First-principles data

crystal; space group; method; formation energy [eV/atom]
Au6CuIn4Pd5; Fmmm; DFT (PBEsol); -0.32